Calculated properties

| crystal | system | method | tantalum–oxygen separation along the bond to the leaving group [Å] |
|---|---|---|---|
| intermediate IM2 in the attack of H2SO4 on TaO(OH)2-OTaO(OH)2 (a molecular model of Ta2O5) leading to Ta–O cleavage in water | 3 further explicit waters, etchant at 1 mol/L, its parts already together, a path on which the metal first binds the new group; at this point: with the bond whole and a new group other than water on the metal | B3LYP-D4/C-PCM | 2.107 |